r²SCAN+rVV10 run on AgSbSCl2 (No. 63) finished: cell volume per atom = 23 Å3/atom